formula & space group & theory & remark & result \\
\hline
Rb3NdBi2Se6 & C2/m, #12 & HSE06 hybrid DFT & 4f levels left out & calculated energy gap including spin-orbit interaction 1.98 eV; calculated direct gap E_g,dir with spin-orbit coupling included 2.03 eV \\
Na2SmBiSe4 & P2/m, #10 & HSE06 hybrid DFT & 4f levels left out & calculated energy gap including spin-orbit interaction 1.78 eV; calculated direct gap E_g,dir with spin-orbit coupling included 1.99 eV \\
MgCd7O8 & P3m1 & GW (G0W0@r2SCAN) & - & calculated energy gap including spin-orbit interaction 1.53 eV \\
K2YNpSe4 & P2/m, #10 & r2SCAN+rVV10 & - & calculated energy gap including spin-orbit interaction 0.50 eV \\
TlErMgBr6 & P-31c, #163 & HSE06 hybrid DFT & 4f levels left out & calculated energy gap including spin-orbit interaction 4.36 eV; calculated direct gap E_g,dir with spin-orbit coupling included 4.37 eV \\
Cs3TmBi2Se6 & C2/m, #12 & HSE06 hybrid DFT & 4f levels left out & calculated energy gap including spin-orbit interaction 1.79 eV; calculated direct gap E_g,dir with spin-orbit coupling included 1.83 eV \\
CsPbErBr6 & P312 & HSE06 hybrid DFT & 4f levels left out & calculated energy gap including spin-orbit interaction 3.94 eV; calculated direct gap E_g,dir with spin-orbit coupling included 3.94 eV \\
CuIrTaO6 & P42nm, #102 & r2SCAN meta-GGA & - & calculated energy gap including spin-orbit interaction 0.27 eV \\
SmPuN2Br & P21/m & r2SCAN meta-GGA & 4f levels left out & calculated energy gap including spin-orbit interaction 0.52 eV \\
Na2SmBiS4 & P2/m, #10 & r2SCAN meta-GGA & 4f levels left out & calculated energy gap including spin-orbit interaction 1.86 eV; calculated direct gap E_g,dir with spin-orbit coupling included 2.03 eV \\
Na3TbBi2Se6 & C2/m, #12 & HSE06 hybrid DFT & 4f levels left out & calculated energy gap including spin-orbit interaction 1.78 eV; calculated direct gap E_g,dir with spin-orbit coupling included 2.05 eV \\
ScPuI6 & C2/m, #12 & r2SCAN+rVV10 & - & calculated energy gap including spin-orbit interaction 0.86 eV \\